Computed values

compound  symmetry  case  functional  remark  computed band gap Eg [eV]
WGe2  I4/mmm  -1.2% biaxial strain in the (110) plane  DFT-HSE06  -  0.00
monoclinic Cs2 I4 O2 U1  C2/m, #12  -  DFT-HSE06  -  2.37
monoclinic As3 Hf1 La1 Zn1  P2₁/m, #11  +1.2% uniaxial strain along [001]  DFT-HSE06  -  0.00
AuAgPd6In4  P3m1  -  DFT-PBEsol  -  0.00
Hf3PtS2Se6  P2/m  +1% uniaxial strain along [010]  r²SCAN50  -  3.10
Pb5SnS5Se  Pm  +1% uniaxial strain along [100]  DFT-HSE06  -  0.69
CaAuO2  Cmmm  on the lattice of SrAuO2  MS2  -  0.00
tetragonal Ni4 Pt4 Ta1  I4/mmm, #139  -  DFT-HSE06  -  0.00
rhombohedral As3 B1 In4 Sb2  R3m, #160  -  DFT-HSE06  -  0.00
InAl2As3  Imm2  +2% uniaxial strain along [001]  GW (G0W0@PBE)  -  1.81
tetragonal Au3 Pd1 Zr2  P4mm, #99  -  DFT-HSE06  -  0.00
orthorhombic Bi2 Ca1 Sr2  Cmc2₁, #36  +3% biaxial strain in the (001) plane  DFT-PBEsol  -  0.00
hexagonal neptunium(III) fluoride (NpF₃)  P6₃/mmc, #194  -  DFT-HSE06  doubtful  0.00
tetragonal Hf1 O6 Pb2 Sn1  P4/mmm, #123  -  DFT-HSE06  -  3.65
triclinic B1 C2 Sc2 W2  P1, #1  -1.6% biaxial strain in the (001) plane  DFT-r2SCAN  -  0.00
trigonal Al3 O14 Sb1 Si2 Sr3  P321, #150  +1.5% biaxial strain in the (0001) plane  RS-DDH  -  7.33
tetragonal Lu3 N1 Zn1  P4/mmm, #123  -  N12-SX  -  0.00
triclinic C₄H₉NO₂Se  P-1, #2  -  evGW@r²SCAN  -  7.64
rhombohedral Hg4 Te7 Zn3  R3m, #160  R3m order with 29% unlike pairs  DFT-PBEsol  -  0.00
triclinic C₆H₈N₁₀O₁₀  P-1, #2  -  DFT (LDA)  -  2.42
tetragonal Ca2 Ni11 Pd1 V2  I4/mmm, #139  at 2 GPa  DFT-PBEsol  -  0.00
trigonal Ge3 S4 Te2  P3m1, #156  -  HSE06+D3(BJ)  -  0.00
trigonal Ca1 O6 Se1 Ti1  P-31m, #162  -  vdW-DF-cx+U  -  0.00
NiSeBr  C2/m  on the lattice of PdSeBr  DFT-HSE06  -  1.58